Simulation summary

Task: estimate the r2SCAN+D3(BJ) result for HfSi₈TiV₂ (Cm, monoclinic).
Answer: density of states within about 0.4 eV of the Fermi level 0.427 states/eV per atom and energy of mixing from TiVSi4 and HfVSi4 in the Amm2 structure 13.30 meV/atom

Q: What does PBE give for Ir2P (Fm-3m)?
A: The density of states within about 0.4 eV of the Fermi level is 0.350 states/eV per atom.